Simulation summary

Cr2Ga in I4/mmm; SCAN; density of states N(E) averaged over approximately E$_{F}$ ± 0.2 eV: 0.753 states/eV per atom; avg. Fermi velocity v$_{F}$: 3.147 10⁵ m/s
Y$_{6}$Sb$_{3}$Te$_{2}$Se in C2/m, no. 12; DFT-HSE06; density of states N(E) averaged over approximately E$_{F}$ ± 0.4 eV: 0.332 states/eV per atom; energy relative to the composition-weighted average of Y$_{2}$SbTe and Y$_{2}$SbSe in their P4/mmm forms: -3.415 meV atom⁻¹